## Sc6IrTe2 [P-62m]
r2SCAN results
crystallographic density Dx: 5.98 g/cm^3
energy relative to competing phases: 8 meV/atom
atomisation energy per atom: 4.89 eV atom⁻¹
density of states at the Fermi energy: 0.93 per eV per atom

## TbRh3Sn2 [P-3m1]
r2SCAN results
remark: 4f moments left out
magnetic moment per atom: 0.0 μB per atom

## V3CrIr4 [P4/mmm]
r2SCAN results
remark: the magnetic order is undecided
maximum local moment m_max: 2.57 μ_B
saturation magnetization: 0.00 T
modulus of the electron spin polarization P(EF): 0.00 %
energy of the lowest non-ferromagnetic order relative to the ferromagnetic state: -25 meV per magnetic atom

## PaPt5 [P-3m1], no spin
r2SCAN results
crystallographic density Dx: 19.55 g/cm^3
atomisation energy per atom: 6.50 eV atom⁻¹
density of states at the Fermi energy: 0.498 per eV per atom

## Nb5Si3 [I4/mcm]
r2SCAN results
compression modulus: 205 GPa

## CuGeAsS [R3m]
r2SCAN+rVV10 results
V/N: 20 Å3/atom

## Y2Co2Cu [Immm]
r2SCAN results
V/N: 18 Å3/atom

## Ta2Ni5 [Ibam], (010) surface, no spin
r2SCAN results
work function φ: 4.7 eV

## MgCd2Se3 [Cc], (13-3) surface
r2SCAN+rVV10 results
surface energy σ: 0.5 J m-2

## HfZr3O8 [I-42m]
r2SCAN results
modulus of rigidity: 67 GPa
Young's modulus (Y): 180 GPa

## LaEuMg4 [F-43m]
r2SCAN+rVV10 results
V/N: 28 Å3/atom

## MgAlON [R3m]
HSE06 results
calculated band gap: 4.5 eV